DFT results

* gas-phase dissociative ionization e⁻ + MoO2(Me-amd) → MoO(Me-amd) + O⁺ + 2 e⁻, Me-amd: N,N'-dimethylacetamidinato: r²SCAN-D4//ωB97X-D3(BJ) (remark: not checked against measurements) thermodynamic energy threshold E_thr at 0 K 20.74 eV
* gas-phase dissociative electron attachment e⁻ + AlH3(NHMe2) → AlH2(NHMe2)⁻ + H: B2GP-PLYP-D3(BJ)//ωB97X-D3(BJ) (remark: not checked against measurements) thermodynamic energy threshold E_thr at 0 K 3.53 eV